Calculated properties

Task: estimate the r2SCAN+rVV10 result for Si2BP (I-42d).
Answer: cell volume per atom 15 A^3/atom